DFT (PBEsol) run on alpha-cristobalite SiO₂ (101) surface carrying 4.9 × 10¹⁴ single silanols/cm², band of the bend of OH bonded to Si (mixed with the motion of the slab's own bonds; the lower in wavenumber of 2 such; one mode per cell) at the reacting site after the step O-HfCl3* + MeNH2 → O-HfCl2(NHMe)* + HCl (earlier: HfCl4 binds at O-H and loses Cl as HCl), A_cell = 1.6 nm² (remark: not checked against measurements; another conformer than in r2SCAN+rVV10; the product may have lower forms; less sure, as it couples to atoms that were held) finished: infrared intensity I_⊥ (per cell, field perpendicular to the surface plane) = 83 km/mol
DFT (PBEsol) run on β-Si₃N₄(0001) with NH₂ and NH coverages of 6.0 and 6.0 nm⁻², band of the rock of NH2 bonded to Si (3 modes per cell) at the reacting site before the step N-H* + Si(nPr)Cl3 → N-Si(nPr)Cl2* + HCl, A_cell = 1.5 nm² (remark: not checked against measurements; rough, from few k-points) finished: IR band intensity per simulation cell (sum over both field directions parallel to the surface) = 330 km/mol
r2SCAN+rVV10 run on Si(111) covered with hydrogen except at the reacting site, band of the antisymmetric deformation of SiH3 bonded to Si (2 modes per cell) at the reacting site after the step Si2H6(g) → Si2H5* + H* (at two neighbouring top atoms (bare Si and bare Si)), A_cell = 1.2 nm² (remark: not checked against measurements; the product may have lower forms) finished: infrared intensity I_⊥ (per cell, field perpendicular to the surface plane) = 40 km/mol